DFT results

PET-OMAD-S (machine-learned potential) predicts that InAlTe2 (R-3m) has a V/N of 26.9 Å3/atom. MS-PBEl predicts that ZrNbSi2Sb2 (P4mm) (on the lattice of ZrNbSi2As2) has a density of states within about 0.2 eV of the Fermi energy of 0.226 states/eV per atom. HSE predicts that AgCrTeF2 (P4/mmm) (spins up-up-down) has a net magnetic moment μ of 0.26 μB/atom. PET-OMat-S (machine-learned potential) predicts that Hf2NbCo9 (R-3m) has a Hill shear modulus of 79.91 GPa, an E_VRH of 207.7 GPa, an elastic stiffness coefficient c11 of 283.8 GPa, an elastic stiffness coefficient c12 of 118.9 GPa, an elastic stiffness coefficient c13 of 115.2 GPa and an elastic stiffness coefficient c33 of 290.5 GPa.